DFT results

At the WC level, BaZn2Al5 (space group Immm) shows a computed E_gap of 0.00 eV.
At the SevenNet-l3i5 (machine-learned potential) level, Al-site Hg in Ni4Cu3Al (space group Pmm2) (1 in 4) shows a substitutional energy of 2.11 eV.
At the DFT (LDA) level, CsKMnCl4Br2 (space group I-4m2) shows a magnetization M of 0.33 μB/atom.
According to optB88-vdW, a (001)-oriented RuRh5Al6 surface (space group Immm) (6.3 Å film) has a vacuum work function of 4.70 eV.
At the DFT-PBEsol level, a (110)-oriented Pt3Pd2 surface (space group I4/mmm) (5.8 Å film) shows a vacuum work function of 5.54 eV.
At the DFT-HSE06 level, a neutral Ta vacancy (site 3 of 4) in Ta2NbCN2 (space group Cm) (36-atom cell, from the pure elements) (remark: doubtful: it includes the strain energy of another functional's geometry) shows a formation energy E_f of 4.25 eV.
According to DFT-HSE06, Zn-site Ni in SrPtZn (space group P-6m2) (1 in 8) has a DOS within ~0.4 eV of E_F of 0.363 states/eV per atom.
At the rev-vdW-DF2 level, Ti6In2N (space group P4/mmm) (remark: doubtful: it includes the strain energy of another functional's geometry) shows a heat of formation of -0.59 eV per atom.
According to DFT (LDA), a (001)-oriented CrCo surface (space group Pmma) (17.2 Å film) has a DOS within ~0.2 eV of E_F of 1.111 states/eV per atom.
At the DFT-HSE06 level, Sr2Ca2La4In7Sn (space group R-3m) (far pair) (remark: doubtful: it includes the strain energy of another functional's geometry) shows a pair binding energy (negative = bound) of -0.056 eV.
At the HISS level, a (110)-oriented TiVO4 surface (space group I41md) (11.4 Å film) shows an electron affinity (EA) of 5.12 eV.
According to DFT-r2SCAN, a (010)-oriented RuBiAs surface (space group P21/c) (9.7 Å film) has a surface energy γ of 0.90 J m-2.
At the r²SCAN+rVV10 level, a nanosheet of ZrSnS4 shows a computed E_gap of 0.65 eV.
According to DFT-HSE06, a (100)-oriented Rb2SiH5F surface (space group I4mm) (8.6 Å film) has a computed E_gap of 3.56 eV.
According to SOGGA, P substituting for O in cubic ReO3 (space group Pm-3m) (1 in 24) has a DOS within ~0.4 eV of E_F of 0.281 states/eV per atom.
According to PET-OMAD-S (machine-learned potential), Cu2Ge (space group P4/nmm) has an average volume per atom of 13.3 Å3/atom.
At the SevenNet-0 (machine-learned potential) level, a (100)-oriented ZrCu2Si2 surface (space group I4/mmm) (7.4 Å film) shows a surface energy γ of 1.52 J m-2.
At the DFT-r2SCAN level, In4Cu4Bi3Sb (space group P-43m) shows an average volume per atom of 23.3 Å3/atom.
At the DFT-HSE06 level, Zr6Si2O15F (space group P1) (middle pair) shows a computed widest DOS gap near the Fermi level E_F of 4.289 eV, a computed E_gap (HOMO-LUMO) of 0.955 eV, a total magnetic moment per cell of 0.000 Bohr magnetons, a largest local magnetic moment (spin contribution) of 0.478 Bohr magnetons and a pair binding energy (negative = bound) of -0.136 eV.
According to r²SCAN+D3(BJ), a (100)-oriented RbLiBr2 surface (space group Immm) (10.7 Å film) has a surface energy γ of 0.33 J m-2.
At the DFT-r2SCAN level, W-site Sb in TaWSe4 (space group P-6m2) (1 in 4) shows a DOS within ~0.4 eV of E_F of 0.440 states/eV per atom.
At the PET-MAD-S 1.6 (machine-learned potential) level, a (110)-oriented Ra2PbTeO6 surface (space group Fm-3m) (6.2 Å film) shows a surface energy γ of 0.60 J m-2.
At the DFT-HSE06 level, MgCd2Te3 (space group Cc) shows a mean Te–neighbor distance (4 nearest neighbors) of 2.827 Å.
According to DFT-HSE06, a neutral C vacancy (site 8 of 8) in W3Si5C8 (space group Pm) (64-atom cell, from the pure elements) (remark: doubtful: it includes the strain energy of another functional's geometry) has a formation energy E_f of 0.96 eV.
According to r²SCAN+SOC, Hf2AgCu (space group P4mm) has a computed E_gap of 0.00 eV.
According to rev-vdW-DF2, a (11-20)-oriented Hf2ZrTiN4 surface (space group R-3m) (7.9 Å film) has a computed E_gap of 0.00 eV.
At the DFT (LDA) level, InAl3AsP3 (space group Pmm2) shows an E_mix (ref. InAl3As4 and InAl3P4, both Pmm2) of 4.431 meV atom⁻¹.
At the HSE06+D3(BJ) level, Lu substituting for Ti in 1T-TiS2 (space group P-3m1) (1 in 9) (remark: doubtful: it includes the strain energy of another functional's geometry) shows a substitutional energy of 0.17 eV.
At the DFT-r2SCAN level, PtCuZn3Sn2 (space group P63/mmc) shows a unit-cell edge length a of 4.301 Å and a cell parameter along the c axis of 15.37 Å.
At the PBEsol+DMFT level, a (100)-oriented HoMn2Si2 surface (space group I4/mmm) (3.8 Å film) shows a maximum long-time d-shell magnetic moment in the paramagnetic phase of 2.850 Bohr magnetons and a max. d-shell μ_inst of 3.161 Bohr magnetons.
According to DFT (LDA), a neutral missing Cu atom in KCuH2 (space group C2/m) (32-atom cell, from the pure elements) (remark: doubtful: it includes the strain energy of another functional's geometry) has a formation energy E_f of 1.66 eV.
According to DFT-r2SCAN, SrLaAu3 (space group Cmcm) has an average volume per atom of 26.9 Å3/atom.